{"formula": "Ru2Ni", "sg": "Cmcm", "case": "Au on the Ni site, 1 of 12 replaced", "xc": "r²SCAN", "lattice constant a [Å]": 7.938, "lattice constant b [Å]": 4.532, "lattice constant c [Å]": 4.239, "mean distance from the doped site to its 12 nearest neighbours [Å]": 2.667, "change in volume per atom [%]": 1.557}
{"formula": "TiMo3", "sg": "Cmmm", "case": "(010) surface, 4.5 Å film", "xc": "r2SCAN+SOC", "calculated band gap [eV]": 0.0}
{"formula": "Mg2CdTeO6", "sg": "R3", "case": "neutral Te vacancy, 40-atom cell", "xc": "PBEsol+SOC", "net spin moment of the cell [μB]": 6.002, "largest spin moment on one atom [μB]": 0.671, "largest orbital moment on one atom, in size [μB]": 0.005}
{"formula": "La2AsTe", "sg": "R3m", "case": "P on the Te site, 1 of 13 replaced", "xc": "GGA-PBEsol", "density of states within about 0.4 eV of the Fermi level [states/eV per atom]": 0.513}